DFT results

With r²SCAN, we obtain for MgZr2Rh [#99] a density of electronic states at ε_F of 0.40 per eV per atom.

Calculations on Nb4C2BiAs [#187] with r²SCAN yield a bare Drude plasma energy of 4.38 eV, a first (lowest) plasmon energy of 20.38 eV, a plasmonic quality factor −ε_1/ε_2 at 633 nm of 0.01, a solar absorptivity of the opaque material of 41 %, a T_vis of a 10 nm film of 21 % and a hyperbolic bandwidth of 0.00 eV.

With r²SCAN, we obtain for Li2CaZrF8 [I-4] a formation energy from the elements of -3.85 eV/atom.

With r²SCAN, we obtain for LaIrCd [#63] an avg. Bader vol. (La) of 21.3 Å^3, an avg. Bader vol. (Ir) of 24.4 Å^3 and an avg. Bader vol. (Cd) of 26.6 Å^3.